PBE0-D3(BJ)//ωB97X-D3(BJ) gives the formation of the RhS⁺/S⁻ ion pair in electron collisions with free RhS$_{2}$ molecules (remark: not checked against measurements; a ground state's spin is unsure; a species has a lower, rearranged form) a thermochemical threshold energy at 0 K of 9.40 eV.

PBE0-D3(BJ)//ωB97X-D3(BJ) predicts that the gas-phase dissociative electron attachment e⁻ + Sn(NEtMe) → Sn⁻ + NEtMe (remark: not checked against measurements) has a thermochemical threshold energy at 0 K of 1.17 eV.

r²SCAN-D4//ωB97X-D3(BJ) gives the formation of the MoCl$_{2}$Br⁺/Br⁻ ion pair in electron collisions with free MoCl$_{2}$Br$_{2}$ molecules (remark: not checked against measurements) a thermochemical threshold energy at 0 K of 8.43 eV.

PBE0-D3(BJ)//ωB97X-D3(BJ) gives the process e⁻ + Nb(OH)$_{2}$ → Nb(OH)⁻ + OH (DEA, gas phase) (remark: not checked against measurements) a thermochemical threshold energy at 0 K of 4.82 eV.

B2GP-PLYP-D3(BJ)//ωB97X-D3(BJ) predicts that the gas-phase dissociative ionization e⁻ + Mo(CO)3(PMe3) → Mo(CO)3⁺ + PMe3 + 2 e⁻ (remark: not checked against measurements) has a thermochemical threshold energy at 0 K of 10.25 eV.

B2GP-PLYP-D3(BJ)//ωB97X-D3(BJ) predicts that the gas-phase ion-pair formation e⁻ + iBu → iPr⁺ + CH2⁻ + e⁻ (parent molecule: isobutyl radical) (remark: not checked against measurements) has a thermochemical threshold energy at 0 K of 10.80 eV.

r²SCAN-D4//ωB97X-D3(BJ) predicts that the gas-phase dissociative ionization e⁻ + AlMe2(hfac) → AlMe(hfac)⁺ + CH3 + 2 e⁻ (hfac: hexafluoroacetylacetonato) (remark: not checked against measurements) has a thermochemical threshold energy at 0 K of 9.41 eV.

ωB97M-V//ωB97X-D3(BJ) predicts that the gas-phase ion-pair formation e⁻ + InCl2(NEtMe) → InCl2⁻ + NEtMe⁺ (rearranged) + e⁻ (remark: not checked against measurements) has a thermochemical threshold energy at 0 K of 4.26 eV.

ωB97M-V//ωB97X-D3(BJ) predicts that Cl⁺ fragment ion production via e⁻ + YCl$_{3}$ → YCl$_{2}$ + Cl⁺ + 2e⁻ in the gas phase (remark: not checked against measurements) has a thermochemical threshold energy at 0 K of 18.33 eV.

CCSD(T)//ωB97X-D3(BJ) predicts that the gas-phase dissociative ionization e⁻ + SiH2=NH → SiH2 + NH⁺ + 2 e⁻ (parent molecule: silanimine) (remark: not checked against measurements; a ground state's spin is unsure; spin-contaminated) has a thermochemical threshold energy at 0 K of 18.12 eV.

r²SCAN-D4//ωB97X-D3(BJ) predicts that the gas-phase dissociative ionization e⁻ + TiCl(OMe)2 → Ti(OMe)2⁺ + Cl + 2 e⁻ (remark: not checked against measurements) has a thermochemical threshold energy at 0 K of 11.36 eV.

CCSD(T)//ωB97X-D3(BJ) gives the formation of the PH$_{2}$⁺/H⁻ ion pair in electron collisions with free PH$_{3}$ molecules (remark: not checked against measurements) a thermochemical threshold energy at 0 K of 12.54 eV.